| formula | space group | functional | result |
|---|---|---|---|
| antiperovskite Nd₃SnN | Pm3̄m, no. 221 | r²SCAN+rVV10 | plasma frequency 4.12 eV; rms Fermi velocity 5.27 ×10⁵ m/s; resistivity times mean free path 15.7 ×10⁻¹⁶ Ω m² |
| Y4AlGe3 | Pmm2 | DFT (r2SCAN) | plasma frequency 3.35 eV; rms Fermi velocity 4.31 ×10⁵ m/s; resistivity times mean free path 19.5 ×10⁻¹⁶ Ω m²; lowest plasma frequency 1.72 eV; highest plasma frequency 4.97 eV; resistivity times mean free path along best axis 8.80 ×10⁻¹⁶ Ω m² |
| CaY₂GaN | P4/mmm, no. 123 | DFT (r2SCAN) | plasma frequency 0.96 eV; rms Fermi velocity 3.72 ×10⁵ m/s; resistivity times mean free path 212 ×10⁻¹⁶ Ω m²; lowest plasma frequency 0.89 eV; highest plasma frequency 1.10 eV; resistivity times mean free path along best axis 174 ×10⁻¹⁶ Ω m² |
| Sc₂Fe₃Cu | P6₃/mmc, no. 194 | DFT (r2SCAN) | plasma frequency 3.12 eV; rms Fermi velocity 2.95 ×10⁵ m/s; resistivity times mean free path 18.0 ×10⁻¹⁶ Ω m²; lowest plasma frequency 3.05 eV; highest plasma frequency 3.25 eV; resistivity times mean free path along best axis 17.1 ×10⁻¹⁶ Ω m² |
| MnRh6Zn5 | Cmmm | DFT (r2SCAN) | plasma frequency 3.59 eV; rms Fermi velocity 3.53 ×10⁵ m/s; resistivity times mean free path 14.9 ×10⁻¹⁶ Ω m²; lowest plasma frequency 3.22 eV; highest plasma frequency 4.14 eV; resistivity times mean free path along best axis 11.2 ×10⁻¹⁶ Ω m² |
| ErTl₃ | Pm3̄m, no. 221 | DFT (r2SCAN) | plasma frequency 6.74 eV; rms Fermi velocity 9.88 ×10⁵ m/s; resistivity times mean free path 11.5 ×10⁻¹⁶ Ω m² |
| La2IrZn3Ga4 | P-4m2 | DFT (r2SCAN) | plasma frequency 4.25 eV; rms Fermi velocity 5.09 ×10⁵ m/s; resistivity times mean free path 15.7 ×10⁻¹⁶ Ω m²; lowest plasma frequency 3.94 eV; highest plasma frequency 4.40 eV; resistivity times mean free path along best axis 14.9 ×10⁻¹⁶ Ω m² |
| CmFe2AsN | Cmcm | DFT (r2SCAN) | plasma frequency 1.94 eV; rms Fermi velocity 2.27 ×10⁵ m/s; resistivity times mean free path 33.3 ×10⁻¹⁶ Ω m²; lowest plasma frequency 1.33 eV; highest plasma frequency 2.32 eV; resistivity times mean free path along best axis 25.7 ×10⁻¹⁶ Ω m² |
| CaPd₂P | Pnma, no. 62 | DFT (r2SCAN) | plasma frequency 2.44 eV; rms Fermi velocity 3.19 ×10⁵ m/s; resistivity times mean free path 28.3 ×10⁻¹⁶ Ω m²; lowest plasma frequency 1.62 eV; highest plasma frequency 3.19 eV; resistivity times mean free path along best axis 18.3 ×10⁻¹⁶ Ω m² |
| Mg₂AuIn₂ | I4/mmm, no. 139 | DFT (r2SCAN) | plasma frequency 8.45 eV; rms Fermi velocity 13.0 ×10⁵ m/s; resistivity times mean free path 9.36 ×10⁻¹⁶ Ω m²; lowest plasma frequency 7.93 eV; highest plasma frequency 8.70 eV; resistivity times mean free path along best axis 8.82 ×10⁻¹⁶ Ω m² |
| Cr₃FeNi₁₂ | P4/mmm, no. 123 | DFT (r2SCAN) | plasma frequency 3.50 eV; rms Fermi velocity 2.17 ×10⁵ m/s; resistivity times mean free path 10.5 ×10⁻¹⁶ Ω m²; lowest plasma frequency 3.09 eV; highest plasma frequency 3.69 eV; resistivity times mean free path along best axis 9.25 ×10⁻¹⁶ Ω m² |
| CaAu6Zn2 | P6/mmm | DFT (r2SCAN) | plasma frequency 6.25 eV; rms Fermi velocity 9.49 ×10⁵ m/s; resistivity times mean free path 12.8 ×10⁻¹⁶ Ω m²; lowest plasma frequency 5.79 eV; highest plasma frequency 7.08 eV; resistivity times mean free path along best axis 11.4 ×10⁻¹⁶ Ω m² |